Simulation summary

crystal	symmetry	case	method	remark	result
gaseous IrF3(OH)⁻	-	anion of: trifluoro(hydroxo)iridium	ωB97M-V//ωB97X-D3(BJ)	-	spin multiplicity of the lowest electronic state 3
(Zn, Ta)-codoped w-AlN with Zn on 4.17% and Ta on 2.08% of cation sites	-	stress-free, Al45Zn2TaN48 SQS supercell, one configuration	r2SCAN+rVV10	-	longitudinal sound velocity v_33^D 10.41 km s⁻¹
an O vacancy near the interface of SiO2 on Si0.75Ge0.25(001) strained to Si	-	4.5 Å into the amorphous SiO2 from interface 2, at a site bonded to 2 Si	TASK	one site in one model; one charge is only metastable; the same calculation in HSE06 missed its lab check	+1/0 CTL relative to the Si0.75Ge0.25 VBM -2.91 eV
alpha-quartz silicon(IV) oxide	P3221, #154	complex of phosphorus replacing silicon and hydrogen at an interstitial site, charge +1, spin 1/2, about C1 symmetry, nucleus: O with 2 Si at 1.61 to 1.63 Å, 2.85 Å from the atom with the most spin	r2SCAN on HSE06 geometries	this charge is never the stable one	e²qQ/h for ¹⁷O -4.93 MHz; net spin within the atom's Voronoi cell 0.018 electrons
clean Mo(110) surface	-	In atom (in CH3In; bonded to C, and to 4 Mo of the surface) of reacted InMe3 (split into CH3In (on Mo) and 2 × CH3 (on Mo)), surface coverage 0.89 nm⁻²	r2SCAN on r2SCAN+rVV10 geometries	other products may be lower	Bader atomic charge q(In) in the electronic ground state 0.32 e; Q_Bader of In (final state, incl. core-hole charge) 0.15 e; adsorbate's uptake of Bader electrons in response to core ionisation (overstates the charge transfer) 1.14
Al(111)/wz-Al0.67Sc0.33N(0001)/Al(111) heterostructure under short-circuit conditions	-	8 cation planes thick, ordered alloy with zigzag chains of the rarer cation, fcc Al strained to fit the film, abrupt single-domain model, with 2/3 N added for each outermost cation at its top interface, polarized toward the top interface	PBEsol with a finer k-mesh on r2SCAN+rVV10 geometries	not checked against measurements; an electrode reconstructed; an electrode reconstructed in the reference capacitor; includes any change in the interface's reconstruction	formation energy with respect to the stoichiometric interface and N2 at 0 K, without corrections -2.40 eV per N added
aqueous-phase reaction of NH2O⁻ with SiH2(SiH3)-SiH3 (Si cluster model) that breaks the Si-Si bond	-	3 additional explicit waters, etchant concentration 1 mol/L, associative mechanism, alternative to the lowest-energy path located	ωB97M-V/C-PCM//B3LYP-D4	this method missed its lab check	Δ‡G at 25 °C (greatest increase from the reactants or any preceding local minimum) 65.7 kJ/mol
gas-phase dissociative ionization e⁻ + TaCl3(OMe) → TaCl3 + OCH3⁺ (rearranged) + 2 e⁻	-	-	r2SCAN-D4//ωB97X-D3(BJ)	not checked against measurements; a ground state's spin is unsure	0 K thermochemical limit for the reaction 11.86 eV
the reaction Ir(EtCp)(CO)2* + O* → Ir(cyclo[C(CHCH3)CHCHCHCH])(CO)2* + OH* on Ir(111)	-	-	optB88-vdW//rev-vdW-DF2	the same calculation in rev-vdW-DF2 missed its lab check	activation barrier from reactants adsorbed at infinite separation 1.20 eV
CS + S⁻ channel of DEA to gaseous CS2	-	-	r2SCAN-D4//ωB97X-D3(BJ)	not checked against measurements	0 K thermochemical limit for the reaction 2.95 eV
CH3CH(CH3)OH on W(110)	-	-	detailed balance with unit sticking on optB88-vdW//rev-vdW-DF2	the same calculation in rev-vdW-DF2 missed its lab check on binding energies	log10(k_des/s⁻¹) at 200 °C 5.5; log10(k_des/s⁻¹) at 300 °C 7.4; log10(k_des/s⁻¹) at 400 °C 8.7
fourth transition state in the aqueous cleavage of the Si-O bond of Si(OH)F2-OSiH3 (a cluster model of SiO2) by HF2⁻ with NH4⁺	-	3 further explicit waters, etchant at 1 mol/L, its parts already together, associative path; at this point: H transfer	ωB97M-V/SMD//B3LYP-D4	-	WBI of the Si–O bond to the leaving group 0.43; IAO atomic charge at the Si centre 1.95 e; intrinsic atomic orbital (IAO) charge of the departing oxygen -0.92 e
the reaction SiH2Cl2* → SiHCl2* + H* on Si-terminated C54-TiSi2(111) precovered with 8.8 Si per nm²	-	1.36 nm² cell	r2SCAN+rVV10//rev-vdW-DF2	not checked against measurements	reaction energy E_rxn, non-interacting separate adsorbates -0.71 eV
thermal ALD of Al3Sc on Al/Sc-terminated Al3Sc(111) from Sc(Me-amd)3, then Al(CH3)3, then H2	-	doses: 10 Pa for 2 s then 100 Pa for 10 s then 100 Pa for 10 s, with 5 s purges, Me-amd: N,N'-dimethylacetamidinate	a mean-field microkinetic model on r2SCAN+rVV10//rev-vdW-DF2 (worse than guessing on published processes)	this model missed its lab check; the precursor already loosens a ligand as it lands; the model has no sink for the precursor's carbon, so any that stays limits growth; saturation is unsure, as dense layers rebuild the surface; no growth of Al3Sc, with solid ScN favoured; that may be false, as this functional puts deposition too far uphill; not yet steady	net per-cycle Al growth at 100 °C 0.00 atoms/nm²; net per-cycle Sc growth at 100 °C 0.00 atoms/nm²
asymmetric 61.9° grain boundary (1 -5 5)/(-7 -1 1) (Σ17) in fcc Rh	-	-	LAK + Landauer transport	the same calculation in r2SCAN missed its lab check	specific resistance (resistance × area) 0.321 fΩ m²; mean reflection coefficient for electrons arriving from the (1 -5 5) grain 42.5 %; mean reflection coefficient for electrons arriving from the (-7 -1 1) grain 43.7 %; G/A (Landauer) 1.344 ×10¹⁵ S/m²
N_Mo defect in a free-standing MoSi2N4 monolayer	-	-	r2SCAN+rVV10 + spin-orbit coupling	such values missed their lab check	trap level E_t − E_v (+/0) 0.05 eV; trap depth E_c − E_t (+/0) 1.85 eV; CTL (+1/0) w.r.t. vacuum -5.42 eV; trap level E_t − E_v (0/−) 1.06 eV; trap depth E_c − E_t (0/−) 0.84 eV; CTL (0/-1) w.r.t. vacuum -4.41 eV